First-principles data

[PBE] alpha-Fe2O3, +1.5% biaxial strain in the (0001) plane (remark: doubtful: the run may have ended in a false, metastable or unconverged electronic or spin state): CBM effective mass = 3.03 m0
[PET-MAD-S 1.6 (machine-learned potential)] zinc platinum arsenide (ZnPtAs2) (R3m): modulus of rigidity (Hill average) = 11.28 GPa, E_Hill = 32.30 GPa, elastic tensor component C11 = 94.81 GPa, elastic tensor component C12 = 66.69 GPa, elastic tensor component C13 = 70.43 GPa, elastic tensor component C33 = 104.9 GPa
[MACE-MPA-0 (machine-learned potential)] yttrium scandium oxide (Y3ScO6) (Cm): enthalpy of formation = -3.62 eV/atom
[Stillinger-Weber (force field)] Zn7SSe6 (Imm2), +1.2% uniaxial strain along [100]: energy relative to the unstrained structure = 0.750 meV atom⁻¹, uniaxial stress σ (positive in tension) = 0.916 GPa